Simulation summary

hybrid DFT (HSE06) gives potassium zinc fluoride (KZnF3) [Pm-3m] (lattice parameters set to KPdF3 values) a computed energy gap of 5.81 eV.
DFT (r2SCAN) predicts that Sr2CoO3Cl [P4/nmm] (magnetic ordering: ferromagnetic) (remark: doubtful: the run may have ended in a false, metastable or unconverged electronic or spin state) has a magnetic moment of 0.46 μB/atom.
rVV10 predicts that graphite (carbon) [P6_3/mmc] (-0.75% [1-100] uniaxial strain) has an energy relative to the unstrained structure of 1.647 meV/atom and a uniaxial tensile stress (negative in compression) of -7.748 GPa.
hybrid DFT (HSE06) gives Sr2ZrSnO6 [Pmm2] a computed direct band gap of 5.524 eV.
hybrid DFT (HSE06) predicts that CdSnS [P3m1] ((0001) biaxial strain, ε = +2.4%) has an average DOS within approximately ±0.2 eV of the Fermi level of 0.262 states/eV per atom and an average band velocity magnitude at E_F of 7.282 10⁵ m/s.
r2SCAN+D3(BJ) predicts that C11H7AuIN [P-1] has a computed energy gap of 2.81 eV.
SevenNet-0 (machine-learned potential) predicts that InSeO3F [P-1] (remark: without LO-TO splitting) has a highest optical phonon frequency at Γ of 790 cm-1.
SCAN+rVV10 predicts that RuPtCuAl3 [Pmm2] has an average DOS within approximately ±0.2 eV of the Fermi level of 0.538 states/eV per atom, a spin polarization around the Fermi energy of -29.76 % and a max. atomic spin moment m_s of 1.490 μ_B.
DFT (PBEsol) predicts that nickel diselenide (NiSe2) [C2/m] has an average DOS within approximately ±0.2 eV of the Fermi level of 0.539 states/eV per atom.
DFT (r2SCAN) gives MgPdPtGe2 [I-4m2] a density of 8.726 g cm⁻³, an average distance from each atom to its closest neighbor of 2.592 Å, a cell parameter a of 4.292 Å, a c-axis lattice parameter of 9.734 Å and a mean Mg-site bond distance (CN = 16) of 3.252 Å.
MACE-MPA-0 (machine-learned potential) predicts that Sr4Cu4TeSSe4 [P-1] (remark: without LO-TO splitting) has a highest optical phonon frequency at Γ of 294 cm-1.
MACE-MPA-0 (machine-learned potential) gives PdAuAg2 [P-3m1] (remark: without LO-TO splitting) a highest optical phonon frequency at Γ of 181 cm-1.